Computed values

Formula; Symmetry; Case; Functional; Remark; Transition level ε(0/+1) measured from the VBM [eV]; Pressure coefficient of the (+1/0) charge transition level with respect to the valence band edge [meV/GPa]; d[EC − ε(+1/0)]/dP [meV/GPa]
4H-SiC; P63mc, hexagonal; defect pair of vanadium at the silicon position and phosphorus at the silicon position, in its lowest form at each charge; DD-r2SCAN; not checked against measurements; 1.60; 14; -11